Compound; Space group; Case; Theory; Remark; Surface energy [J/m2]
(10-10)-oriented TcFe12 surface; R-3; -; r2SCAN; -; 2.62
TiWTc2; Fm-3m; (111) surface; r2SCAN; -; 3.38
(301)-oriented La4Bi2Te surface; I-42d; -; r2SCAN; -; 0.78
ZrPdSn; F-43m; (210) surface; r2SCAN+rVV10; -; 2.09
(13-1)-oriented Zr2Ni7 surface; C2/m; non-spin-polarized; r2SCAN; -; 2.45
(02-21)-oriented Li2HfI6 surface; R-3; -; r2SCAN+D4; -; 0.16
(110)-oriented B2 HfOs surface; -; -; r2SCAN; -; 2.84
(110)-oriented YPd2Ga surface; Pnma; -; r2SCAN; -; 1.32
(110)-oriented CsWN2 surface; Fd-3m; -; r2SCAN; -; 0.53
(113)-oriented HfZr2O surface; Pnna; -; r2SCAN; -; 1.89
(10-14)-oriented Sc2AsS surface; R-3m; -; LDA; -; 0.79
(01-15)-oriented Pr2Rh3Ge surface; R-3m; -; r2SCAN; -; 1.37
(100)-oriented Hg2Sn3S8 surface; C2/m; -; r2SCAN+rVV10; -; 0.18
(011)-oriented TmCuMo2O8 surface; P2/c; -; r2SCAN; -; 0.46
(001)-oriented In2Se5 surface; C2/m; -; r2SCAN+rVV10; perhaps lowered by a distortion; 0.19
(100)-oriented TlNbOI4 surface; C2; -; r2SCAN+rVV10; -; 0.14
(111)-oriented Nd2SiS surface; Cmcm; -; r2SCAN+rVV10; -; 1.01
Li2Mg6Al; Fmmm; (133) surface; r2SCAN; -; 0.64
(013)-oriented Pd4GeSb surface; Pnma; -; RPBE; -; 0.72
(120)-oriented ordered HgTe0.25S0.75 surface; Pmn21; -; r2SCAN+rVV10; perhaps lowered by a distortion; 0.27
TaSi15B8P8; C2; (111) surface; r2SCAN; perhaps lowered by a distortion; 1.47
(102)-oriented CuInSnSe4 surface; I-4; -; r2SCAN+rVV10; may be polar; 0.63
LiGaS2; Pna21; (110) surface; r2SCAN; may be polar; 0.62
GePN3; P21; (100) surface; r2SCAN; -; 1.36
(101)-oriented UAl4 surface; Imma; -; r2SCAN; -; 1.39
(001)-oriented GdNi2Ge2 surface; I4/mmm; -; r2SCAN; -; 1.46
(01-18)-oriented Zr4CN3 surface; R-3m; -; r2SCAN+rVV10; -; 1.90
(111)-oriented LaRu2B2 surface; Fddd; -; r2SCAN; -; 1.62
W3Al2Si4; C2; (201) surface; r2SCAN; -; 2.28
(20-1)-oriented ordered AgAlTe1.5Se0.5 surface; C2; -; r2SCAN+rVV10; -; 0.49
(221)-oriented full-Heusler Rh2FeSn surface; Fm-3m; -; r2SCAN; -; 1.59
(10-13)-oriented Sr2AlGe3 surface; P3m1; -; r2SCAN; -; 0.71